Calculated properties

Task: estimate the result of a mean-field microkinetic model on RPBE//rev-vdW-DF2 (worse than guessing on published processes) for Ru growth on Ru(101̄1) by thermal ALD from dicarbonyl(cyclopentadienyl)(ethyl)ruthenium(II), O₃ and H₂ dosed in that order (doses: 10 Pa for 2 s then 100 Pa for 10 s then 100 Pa for 10 s, with 5 s purges) (remark: this model missed its lab check; the model has no sink for the precursor's carbon, so any that stays limits growth; saturation is unsure, as dense layers rebuild the surface; no growth of Ru; that may be false, as this functional puts deposition too far uphill).
Answer: net Ru growth per cycle (100 °C) 0.00 atoms/nm² and net Ru growth per cycle (400 °C) 0.14 atoms/nm²